Computed values

Q: What does PBEsol give for an arsenic-on-selenium substitution (As_Se) in Sn3SeTe2 (P-3m1, no. 164) (-0.75% (0001) biaxial strain ({111} of the parent cubic lattice), 1 out of 4 replaced)?
A: The lattice parameter a is 4.341 Å, the unit cell dimension c is 10.67 Å, the ⟨d⟩ from the doped site to its 6 NNs is 2.914 Å and the relative change in mean atomic volume is -0.671 %.

Q: What does MACE-MPA-0 (machine-learned potential) give for Li4Ag2InBi (R3m, no. 160)?
A: The formation energy per atom is -0.33 eV per atom.

Q: What does PBEsol give for a (100) film of zinc monoxide (ZnO) (thickness ≈ 11 Å, Cu substituted for the outermost Zn) (remark: doubtful: a missing or small moment may come from starting with too little spin, or none)?
A: The N(E) within ~0.2 eV of EF is 0.286 states/eV per atom.

Q: What does PBE give for a (0001) film of Sb (about 15 Å thick, with Ge for the outermost Sb) (remark: doubtful)?
A: The N(E) within ~0.2 eV of EF is 0.466 states/eV per atom.

Task: estimate the PBE result for the (11-20) Si2CGe surface (R3m, no. 160) (10.0 Å thick) (remark: doubtful: it includes the strain energy of another functional's geometry).
Answer: surface energy per unit area 0.25 J m-2

Q: What does PBE0@PBE give for ordered Y2In0.5Al0.5N3 (P3m1, no. 156)?
A: The calculated max. energy gap near EF is 2.483 eV and the calculated occupied-unoccupied gap is 2.483 eV.

Task: estimate the PBE result for the (110) TiSiGe surface (F222, no. 22) (8.5 Å thick).
Answer: N(E) within ~0.2 eV of EF 0.577 states/eV per atom

Q: What does PBE give for h-tungstia (P6/mmm, no. 191)?
A: The formation energy per atom is -2.13 eV per atom.
Experiment gives WO3 (P21/c) a formation enthalpy of -200 kcal/mol.